Compound	Space group	Case	Method	Result
Ga4ScAlN6	Cm	-2.4% uniaxial strain along [001]	r2SCAN meta-GGA	maximum first-shell Al–neighbour separation r_max 1.926 angstrom; mean transverse strain ε_trans 0.717 %
AlGa3P2As2	Cm	uniaxially strained by +0.75% along [001]	DFT (PBE)	maximum first-shell Al–neighbour separation r_max 2.488 angstrom; mean transverse strain ε_trans -0.164 %
Al3Mo4Sc2C3	Cmcm	-0.8% equibiaxial strain in (001)	DFT (PBE)	maximum first-shell Al–neighbour separation r_max 2.809 angstrom; strain perpendicular to the (001) plane 0.567 %
AlNi2As	Pmn21	+0.8% equibiaxial strain in (001)	DFT (PBE)	maximum first-shell Al–neighbour separation r_max 2.840 angstrom; strain perpendicular to the (001) plane -0.936 %
AlGa2P3	C222	-	DFT (PBE)	maximum first-shell Al–neighbour separation r_max 2.380 angstrom
InAlGa2S6	Cm	-0.75% uniaxial strain along [010]	DFT (PBEsol)	maximum first-shell Al–neighbour separation r_max 2.564 angstrom; mean transverse strain ε_trans 0.218 %
Al3YN4	Cmmm	+3% equibiaxial strain in (001)	DFT (PBE)	maximum first-shell Al–neighbour separation r_max 2.213 angstrom; strain perpendicular to the (001) plane -1.228 %
Al3Ga3N4P2	Cm	-2.4% equibiaxial strain in (001)	DFT (PBEsol)	maximum first-shell Al–neighbour separation r_max 1.972 angstrom; strain perpendicular to the (001) plane 2.048 %
Al4N3F3	C2	+2% equibiaxial strain in (001)	DFT (PBE)	maximum first-shell Al–neighbour separation r_max 2.233 angstrom; strain perpendicular to the (001) plane -1.019 %
AlCaLiP2	Pmmm	-	DFT (PBE)	maximum first-shell Al–neighbour separation r_max 2.449 angstrom
YGaAl2N4	C2/m	+1% uniaxial strain along [100]	r2SCAN meta-GGA	maximum first-shell Al–neighbour separation r_max 2.225 angstrom; mean transverse strain ε_trans -0.207 %
In2GaAlN4	Cm	-1% biaxial strain in the (001) plane	DFT (PBE)	maximum first-shell Al–neighbour separation r_max 1.972 angstrom; strain perpendicular to the (001) plane 0.797 %
PtNiAl2	Pmn21	-3% uniaxial strain along [010]	DFT (PBE)	maximum first-shell Al–neighbour separation r_max 2.892 angstrom; mean transverse strain ε_trans 0.764 %
AlScGa2O6	P1	+1.5% equibiaxial strain in (100)	DFT (PBEsol)	maximum first-shell Al–neighbour separation r_max 2.065 angstrom; strain perpendicular to the (100) plane -1.584 %
Sc5InAlN7	Cm	-0.8% biaxial strain in the (001) plane	r2SCAN meta-GGA	maximum first-shell Al–neighbour separation r_max 2.156 angstrom; strain perpendicular to the (001) plane 0.387 %
AlB7N8	Cm	+2% biaxial strain in the (001) plane	DFT (PBE)	maximum first-shell Al–neighbour separation r_max 1.830 angstrom; strain perpendicular to the (001) plane -0.580 %
Al3GaAsSb3	Cm	+2% equibiaxial strain in (100)	DFT (PBEsol)	maximum first-shell Al–neighbour separation r_max 2.746 angstrom; strain perpendicular to the (100) plane -1.065 %
Cu2AlSb	Pmn21	+3% uniaxial strain along [001]	DFT (PBE)	maximum first-shell Al–neighbour separation r_max 2.685 angstrom; mean transverse strain ε_trans -1.403 %
AlBa3As3	Cmce	+3% equibiaxial strain in (001)	DFT (PBEsol)	maximum first-shell Al–neighbour separation r_max 2.537 angstrom; strain perpendicular to the (001) plane -1.533 %
NbTaAl2O8	Pnc2	+0.75% equibiaxial strain in (100)	r2SCAN meta-GGA	maximum first-shell Al–neighbour separation r_max 1.941 angstrom; strain perpendicular to the (100) plane -0.632 %
Al3InAs4	Amm2	-1.5% equibiaxial strain in (010)	DFT (PBEsol)	maximum first-shell Al–neighbour separation r_max 2.490 angstrom; strain perpendicular to the (010) plane 1.064 %
Al3P2As	C222	+1.6% equibiaxial strain in (001)	DFT (PBEsol)	maximum first-shell Al–neighbour separation r_max 2.452 angstrom; strain perpendicular to the (001) plane -1.680 %
CrAlB3	Cm	-2% biaxial strain in the (001) plane	DFT (PBEsol)	maximum first-shell Al–neighbour separation r_max 2.511 angstrom; strain perpendicular to the (001) plane 0.735 %
TbAl4	Imma	-	DFT (PBEsol)	maximum first-shell Al–neighbour separation r_max 3.104 angstrom
Al3Cu3MoW	Pmm2	uniaxially strained by -1.6% along [100]	DFT (PBE)	maximum first-shell Al–neighbour separation r_max 2.855 angstrom; mean transverse strain ε_trans 0.695 %
Al5CuCo	Cm	-0.5% equibiaxial strain in (010)	DFT (PBEsol)	maximum first-shell Al–neighbour separation r_max 3.003 angstrom; strain perpendicular to the (010) plane 0.602 %
CuAlSe2	Amm2	+1% biaxial strain in the (001) plane	rev-vdW-DF2	maximum first-shell Al–neighbour separation r_max 2.633 angstrom; strain perpendicular to the (001) plane -0.589 %
Sc2GaAlO6	Cm	-1.5% uniaxial strain along [100]	DFT (PBEsol)	maximum first-shell Al–neighbour separation r_max 2.000 angstrom; mean transverse strain ε_trans 0.434 %
AlGaInN3	Cm	+2.4% equibiaxial strain in (010)	DFT (PBE)	maximum first-shell Al–neighbour separation r_max 2.005 angstrom; strain perpendicular to the (010) plane -1.400 %
Al3B5N8	Pmm2	at p = 2 GPa	rev-vdW-DF2	maximum first-shell Al–neighbour separation r_max 1.876 angstrom; relative change in volume ΔV/V_0 -4.792 %
AlIn2AsSb2	Imm2	-	r2SCAN meta-GGA	maximum first-shell Al–neighbour separation r_max 2.666 angstrom
CoNiAl2	P21	at 3 GPa	r2SCAN meta-GGA	maximum first-shell Al–neighbour separation r_max 2.857 angstrom; relative change in volume ΔV/V_0 -1.644 %